crystal & system & method & remark & result \\
\hline
Ta(110) with 0.8 F per nm² on its terrace & etch step *TaF4 + *F → TaF5(g) (the Ta is an adatom, and takes F from the terrace), 1.23 nm² cell & r²SCAN+rVV10 & other bonds change too & qTS(F) of the reacting atom (Bader) -0.78 e \\
fluorinated wurtzite ZnO (10-10) surface with an F coverage of 11.9 nm⁻² & ligand transfer F* + CF3COOH → CF3COO* + HF, which hands CF3COO to a top Zn atom (originally bonded to 4 F and 1 O), 1.34 nm² surface cell & r²SCAN+rVV10 & the saddle may be that of another motion; the surface is metastable, as it has a lower form & qTS(F) of the reacting atom (Bader) -0.75 e; qTS(H) of the reacting atom (Bader) 0.72 e \\
beta-ZrF4 (100) & ligand transfer F* + AlCl(CH3)2 → CH3* + AlFCl(CH3), which hands CH3 to a top Zr atom (originally bonded to 6 F; already with 1 CH3 in place of as many F), 1.54 nm² surface cell & r²SCAN+rVV10 & - & qTS(F) of the reacting atom (Bader) -0.86 e; qTS(Al) of the reacting atom (Bader) 2.45 e; qTS(C) of the reacting atom (Bader) -0.58 e \\
adsorbate-free Ni(111) & etch step HF(g) → F (on 3 Ni) + H (on 3 Ni) (HF breaking its H-F bond), 0.83 nm² surface cell & r²SCAN+rVV10 & - & qTS(F) of the reacting atom (Bader) -0.65 e; qTS(H) of the reacting atom (Bader) 0.13 e \\
InF3(01-12) & ligand transfer F* + HBr → Br* + HF, which hands Br to a top In atom (originally bonded to 6 F), 1.17 nm² cell & r²SCAN+rVV10 & - & qTS(F) of the reacting atom (Bader) -0.75 e; qTS(H) of the reacting atom (Bader) 0.29 e; qTS(Br) of the reacting atom (Bader) -0.21 e \\